RPBE run on single Cu adatom on Al(111) with 0.25 ML Mg substituted into the top layer (remark: not checked against measurements; the added element's arrangement is assumed) finished: E_d (hopping, easiest direction) = 0.534 eV, exchange diffusion barrier with a surface atom = 0.301 eV
RPBE run on isolated H adatom on Os(0001) (remark: the same calculation in r2SCAN+rVV10 missed its lab check on barriers) finished: E_d (hopping, easiest direction) = 0.102 eV